Simulation summary

1. ferroelectric lithium tantalate: Boltzmann equation in r2SCAN ratio of coherence conductivity κc to total lattice thermal conductivity κL at 300 K (BTE with the r2SCAN functional) 6.26 %, maximum-to-minimum directional phonon thermal conductivity ratio at 300 K from the r²SCAN functional 1.39, lattice thermal conductivity along the least conductive direction at 300 K (r2SCAN) 5.95 W/m-K, mean relative phonon linewidth at 300 K (r2SCAN) 2.6 %, orientation-averaged phonon thermal conductivity at 300 K from r²SCAN Boltzmann transport calculations 6.73 W/m-K [experimental value: thermal conductivity 4.2 W/(m K) (single crystal)]
2. RuSi2 (space group Cmce): Boltzmann equation in r2SCAN ratio of coherence conductivity κc to total lattice thermal conductivity κL at 300 K (BTE with the r2SCAN functional) 2.38 %, highest-to-lowest directional ratio of lattice thermal conductivity κl at 300 K obtained by solving the BTE with r2SCAN force constants 1.14, minimum over directions of the lattice thermal conductivity κl at 300 K from r2SCAN Boltzmann transport 18.79 W/m-K, mean fractional phonon linewidth at T = 300 K from r²SCAN Boltzmann transport calculations 0.38 %, orientation-averaged phonon thermal conductivity at 300 K from r²SCAN Boltzmann transport calculations 19.93 W/m-K
3. Cu2Al2SeS3 (space group C2): Boltzmann equation in r2SCAN ratio of coherence conductivity κc to total lattice thermal conductivity κL at 300 K (BTE with the r2SCAN functional) 1.90 %, highest-to-lowest directional ratio of lattice thermal conductivity κl at 300 K obtained by solving the BTE with r2SCAN force constants 1.09, minimum over directions of the lattice thermal conductivity κl at 300 K from r2SCAN Boltzmann transport 5.76 W/m-K, mean fractional phonon linewidth at T = 300 K from r²SCAN Boltzmann transport calculations 2.47 %, orientation-averaged phonon thermal conductivity at 300 K from r²SCAN Boltzmann transport calculations 6.07 W/m-K
4. Na2KSb (space group Fm-3m): Boltzmann equation in r2SCAN ratio of coherence conductivity κc to total lattice thermal conductivity κL at 300 K (BTE with the r2SCAN functional) 12.13 %, highest-to-lowest directional ratio of lattice thermal conductivity κl at 300 K obtained by solving the BTE with r2SCAN force constants 1.00, minimum over directions of the lattice thermal conductivity κl at 300 K from r2SCAN Boltzmann transport 1.25 W/m-K, mean relative phonon linewidth at 300 K (r2SCAN) 5.4 %, orientation-averaged phonon thermal conductivity at 300 K from r²SCAN Boltzmann transport calculations 1.25 W/m-K
5. Zn2Sr3P4 (space group C2/m): Boltzmann equation in r2SCAN+rVV10 ratio of coherence conductivity κc to total lattice thermal conductivity κL at 300 K (BTE with the r2SCAN functional) 3.70 %, mean fractional phonon linewidth at T = 300 K from r²SCAN Boltzmann transport calculations 1.87 %
6. gugiaite (BeCa2Si2O7): Boltzmann equation in r2SCAN ratio of coherence conductivity κc to total lattice thermal conductivity κL at 300 K (BTE with the r2SCAN functional) 18.83 %, highest-to-lowest directional ratio of lattice thermal conductivity κl at 300 K obtained by solving the BTE with r2SCAN force constants 1.42, minimum over directions of the lattice thermal conductivity κl at 300 K from r2SCAN Boltzmann transport 2.74 W/m-K, mean relative phonon linewidth at 300 K (r2SCAN) 2.5 %, orientation-averaged phonon thermal conductivity at 300 K from r²SCAN Boltzmann transport calculations 3.51 W/m-K
7. ordered BeTe0.5S0.5 (space group I-42d): Boltzmann equation in r2SCAN ratio of coherence conductivity κc to total lattice thermal conductivity κL at 300 K (BTE with the r2SCAN functional) 0.00 %, highest-to-lowest directional ratio of lattice thermal conductivity κl at 300 K obtained by solving the BTE with r2SCAN force constants 1.12, minimum over directions of the lattice thermal conductivity κl at 300 K from r2SCAN Boltzmann transport 30.81 W/m-K, mean fractional phonon linewidth at T = 300 K from r²SCAN Boltzmann transport calculations 0.40 %, average κL (r2SCAN, 300 K) 32.1 W/m-K
8. BeZn3S4 (space group R3m): Boltzmann equation in r2SCAN ratio of coherence conductivity κc to total lattice thermal conductivity κL at 300 K (BTE with the r2SCAN functional) 1.82 %, highest-to-lowest directional ratio of lattice thermal conductivity κl at 300 K obtained by solving the BTE with r2SCAN force constants 1.15, minimum over directions of the lattice thermal conductivity κl at 300 K from r2SCAN Boltzmann transport 16.82 W/m-K, mean fractional phonon linewidth at T = 300 K from r²SCAN Boltzmann transport calculations 1.16 %, average κL (r2SCAN, 300 K) 18.5 W/m-K
9. calcite LuBO3 (space group R-3c): Boltzmann equation in r2SCAN ratio of coherence conductivity κc to total lattice thermal conductivity κL at 300 K (BTE with the r2SCAN functional) 2.55 %, highest-to-lowest directional ratio of lattice thermal conductivity κl at 300 K obtained by solving the BTE with r2SCAN force constants 1.10, lattice thermal conductivity along the least conductive direction at 300 K (r2SCAN) 8.59 W/m-K, mean fractional phonon linewidth at T = 300 K from r²SCAN Boltzmann transport calculations 1.66 %, orientation-averaged phonon thermal conductivity at 300 K from r²SCAN Boltzmann transport calculations 8.87 W/m-K
10. Cu2Ga2TeSe3 (space group C2): Boltzmann equation in r2SCAN ratio of coherence conductivity κc to total lattice thermal conductivity κL at 300 K (BTE with the r2SCAN functional) 1.49 %, highest-to-lowest directional ratio of lattice thermal conductivity κl at 300 K obtained by solving the BTE with r2SCAN force constants 1.18, minimum over directions of the lattice thermal conductivity κl at 300 K from r2SCAN Boltzmann transport 6.51 W/m-K, mean fractional phonon linewidth at T = 300 K from r²SCAN Boltzmann transport calculations 1.69 %, average κL (r2SCAN, 300 K) 7.07 W/m-K
11. magnesium sulfite (space group Pnma): Boltzmann equation in r2SCAN ratio of coherence conductivity κc to total lattice thermal conductivity κL at 300 K (BTE with the r2SCAN functional) 5.77 %, highest-to-lowest directional ratio of lattice thermal conductivity κl at 300 K obtained by solving the BTE with r2SCAN force constants 1.31, minimum over directions of the lattice thermal conductivity κl at 300 K from r2SCAN Boltzmann transport 6.35 W/m-K, mean fractional phonon linewidth at T = 300 K from r²SCAN Boltzmann transport calculations 1.71 %, average κL (r2SCAN, 300 K) 7.24 W/m-K
12. Cd3BeTe4 (space group P-43m): Boltzmann equation in r2SCAN ratio of coherence conductivity κc to total lattice thermal conductivity κL at 300 K (BTE with the r2SCAN functional) 1.99 %, highest-to-lowest directional ratio of lattice thermal conductivity κl at 300 K obtained by solving the BTE with r2SCAN force constants 1.00, minimum over directions of the lattice thermal conductivity κl at 300 K from r2SCAN Boltzmann transport 4.69 W/m-K, mean fractional phonon linewidth at T = 300 K from r²SCAN Boltzmann transport calculations 1.18 %, average κL (r2SCAN, 300 K) 4.69 W/m-K
13. ordered Mg0.75Zn0.25Se (space group P-43m): Boltzmann equation in r2SCAN+rVV10 ratio of coherence conductivity κc to total lattice thermal conductivity κL at 300 K (BTE with the r2SCAN functional) 1.02 %, highest-to-lowest directional ratio of lattice thermal conductivity κl at 300 K obtained by solving the BTE with r2SCAN force constants 1.00, minimum over directions of the lattice thermal conductivity κl at 300 K from r2SCAN Boltzmann transport 15.57 W/m-K, mean phonon Γ/ω (r2SCAN+vdW, 300 K) 0.7 %, orientation-averaged phonon thermal conductivity at 300 K from r²SCAN Boltzmann transport calculations 15.57 W/m-K
14. Ti2Al5NaO12 (space group Pbam): Boltzmann equation in r2SCAN ratio of coherence conductivity κc to total lattice thermal conductivity κL at 300 K (BTE with the r2SCAN functional) 10.00 %, highest-to-lowest directional ratio of lattice thermal conductivity κl at 300 K obtained by solving the BTE with r2SCAN force constants 4.12, minimum over directions of the lattice thermal conductivity κl at 300 K from r2SCAN Boltzmann transport 4.13 W/m-K, mean relative phonon linewidth at 300 K (r2SCAN) 1.7 %, average κL (r2SCAN, 300 K) 8.59 W/m-K
15. SnAlCuS4 (space group Imma): Boltzmann equation in r2SCAN ratio of coherence conductivity κc to total lattice thermal conductivity κL at 300 K (BTE with the r2SCAN functional) 4.18 %, highest-to-lowest directional ratio of lattice thermal conductivity κl at 300 K obtained by solving the BTE with r2SCAN force constants 1.11, minimum over directions of the lattice thermal conductivity κl at 300 K from r2SCAN Boltzmann transport 5.92 W/m-K, mean fractional phonon linewidth at T = 300 K from r²SCAN Boltzmann transport calculations 2.44 %, orientation-averaged phonon thermal conductivity at 300 K from r²SCAN Boltzmann transport calculations 6.26 W/m-K
16. silicon disulfide (space group P21/c): Boltzmann equation in r2SCAN+rVV10 ratio of coherence conductivity κc to total lattice thermal conductivity κL at 300 K (BTE with the r2SCAN functional) 1.99 %, highest-to-lowest directional ratio of lattice thermal conductivity κl at 300 K obtained by solving the BTE with r2SCAN force constants 6.52, minimum over directions of the lattice thermal conductivity κl at 300 K from r2SCAN Boltzmann transport 1.24 W/m-K, mean fractional phonon linewidth at T = 300 K from r²SCAN Boltzmann transport calculations 0.78 %, orientation-averaged phonon thermal conductivity at 300 K from r²SCAN Boltzmann transport calculations 4.74 W/m-K